TiSiC₂ [P3m1, trigonal], -0.5% [0001] uniaxial strain; PET-MAD-S 1.6 (machine-learned potential); volume 11.7 Å³/atom
LaSi₂TaO₈ [I4̄m2, tetragonal]; PW91; calculated band gap 3.08 eV
W₂MoO₉ [Cmmm, orthorhombic], +0.75% [001] uniaxial strain; PBEsol; calculated band gap 0.23 eV
ScAlN₂ [P4/mmm, tetragonal]; PBEsol; calculated smallest direct gap 0.575 eV
Ti₃MoCo₈ [R3m, rhombohedral]; SevenNet-l3i5 (machine-learned potential); formation energy -0.29 eV/atom
3R-MoS2 [R3m], -0.5% biaxial strain in the (0001) plane; HSE06@PBE; calculated band gap 1.25 eV
GdY3V4O16 [C222]; PBE+U; magnetic moment 0.29 μB/atom
Zr2HfCN2 [P3m1]; r2SCAN; volume 12.2 Å³/atom
Tl2MoO6 [P-31m]; PET-OMat-S (machine-learned potential); lowest optical phonon at the zone centre (negative if imaginary) 26.47 cm⁻¹
Al3As2Sb [P3m1]; PBEsol (remark: doubtful); electron effective mass 0.10 m_e
Ni₃Cu₃Sn₂ [R3̄m, rhombohedral]; PBE; volume 13.8 Å³/atom
Pb2ZrTiO6 [R3m]; r2SCAN; electron effective mass 1.44 m_e
Li₈PbO₆ (octalithium plumbate) [R3̄, rhombohedral]; TPSS (remark: doubtful: it includes the strain energy of another functional's geometry); formation energy -1.75 eV/atom
In2GaAlO6 [Cm]; optB88-vdW; electron effective mass 0.19 m_e
Ba₂TiSnO₆ [P4/mmm, tetragonal]; r2SCAN; lattice constant a 4.074 Å; lattice constant c 8.114 Å; density 6.624 g/cm³; mean distance to the nearest neighbour 2.172 Å
CuSe (copper(II) selenide) [P4/nmm, tetragonal]; PET-OMAD-S (machine-learned potential) (remark: doubtful: it includes the strain energy of another functional's geometry); energy relative to the Cmcm structure 23.51 meV/atom
In₂GaSb₃ [Imm2, orthorhombic]; PBE+D3(BJ) (remark: doubtful: it includes the strain energy of another functional's geometry); formation energy -0.06 eV/atom
Ti2ZrMoC4 [C2/m], +2.25% biaxial strain in the (001) plane, other dimensions held; r2SCAN; mean distance to the nearest neighbour 2.195 Å; shortest distance from C to its first shell of neighbours 2.159 Å; longest distance from C to its first shell of neighbours 2.311 Å
R8 Ge [R-3]; PET-OMAD-S (machine-learned potential); shear modulus (Hill average) 36.78 GPa; Young's modulus (Hill average) 91.19 GPa; energy relative to the P63/mmc structure 106.7 meV/atom [experiment: Ge (Fd-3m): shear modulus = 55 GPa (polycrystal, 298 K), Young's modulus = 133 GPa (single crystal, 298 K, whisker, along its axis)]
InAlPAs [Pmm2, orthorhombic]; PBEsol; density 4.280 g/cm³; mean distance to the nearest neighbour 2.451 Å; lattice constant a 4.066 Å; lattice constant b 4.093 Å; lattice constant c 5.774 Å; mean distance from the Al site to its 4 nearest neighbours 2.430 Å
PbHgSSe [R3m, rhombohedral], pressurized to 3 GPa; rev-vdW-DF2; calculated smallest direct gap 0.766 eV
ZnCd₂Hg₃S₃Te₃ [Cm, monoclinic], -0.5% (001) biaxial strain; r2SCAN; volume 29.1 Å³/atom
tetragonal lead titanate [P4mm, tetragonal], -0.75% [110] uniaxial strain; PET-OMat-S+D3(BJ) (machine-learned potential) (remark: doubtful: it relaxed to a cell whose proportions differ from the given one's by over 8%); energy relative to the unstrained cell 0.439 meV/atom; uniaxial stress, positive in tension -1.143 GPa
cubic barium titanate [Pm3̄m, cubic], +1.6% (001) biaxial strain, out-of-plane dimension fixed; r2SCANh; calculated smallest direct gap 2.980 eV [experiment: unstrained BaTiO3 (Pm-3m): band gap = 3.41 eV (thermal gap from high-temperature equilibrium conductivity (above 600 C), conductivity minimum vs PO2)]